DFT results

HSE06 gives NbPtSnTe$_6$ (No. 146) (+2% biaxial strain parallel to (0001)) a density of states within about 0.2 eV of the Fermi energy of 0.358 states/eV per atom.

PBEsol gives Pd$_2$Pt$_5$Zn (No. 139) an average volume per atom of 14.6 Å3/atom.

r2SCAN predicts that Fe$_3$MnSi$_4$ (No. 146) (+0.8% biaxial strain parallel to (0001)) has a magnetic moment per atom of 0.64 Bohr magnetons per atom.

r2SCAN predicts that HgBe7S5Se3 (P3m1) has a calculated density of 4.102 g/cm3, an average nearest-neighbor distance of 2.162 Å, a lattice constant a of 3.591 Å, a cell length c of 23.95 Å and an average distance from the Hg site to its 4 nearest neighbors of 2.502 Å.

WC predicts that MoS$_4$Sn (No. 51) (remark: doubtful: the cell's symmetry or starting geometry may have kept it from a lower structure) has an average volume per atom of 19.7 Å3/atom.

SevenNet-0 (machine-learned potential) gives AlGa$_2$NiPd$_2$Ti$_3$ (No. 38) (remark: doubtful: it relaxed to a cell whose proportions differ from the given one's by over 8%) a bulk elastic modulus of 137 GPa.

PBEsol gives Al$_8$Fe$_6$IrNi (No. 139) a calculated density of 7.065 g/cm3, an average nearest-neighbor distance of 2.459 Å, a lattice constant a of 5.747 Å, a cell length c of 11.41 Å and an average distance from the Ni site to its 14 nearest neighbors of 2.647 Å.

HSE06 predicts that Rb3ErV2O8 (P-3m1, no. 164) ((11-20)-plane biaxial strain: +2.4%, cell clamped out of plane) (remark: not the ground state) has a magnetic moment per atom of 0.21 Bohr magnetons per atom.

r2SCAN predicts that BiTeSe3 (P21/m) (at 0.5 GPa) has a maximum first-shell Se–neighbour separation r$_{max}$ of 3.347 Å and a volumetric strain of -2.102 %.

HSE06 gives C$_4$HfSiZr$_2$ (No. 156) (at a pressure of 10 GPa) a volumetric strain of -5.416 %.

MACE-MPA-0 (machine-learned potential) gives K$_2$S$_6$TaZr (No. 225) (remark: without LO-TO splitting) a highest phonon wavenumber at q = 0 (without LO–TO splitting) of 419 cm⁻¹.

r2SCAN predicts that GaLaMg (No. 194) has an E$_{form}$ of -0.48 eV per atom.